Formula; Space group; Method; Remark; Formation energy [eV per atom]
YScO3; Pm-3m; SevenNet-0 (machine-learned potential); -; -3.1
C1 Fe2 Hf1; Fm-3m, #225; GGA-PBE; doubtful: it includes the strain energy of another functional's geometry; 0.8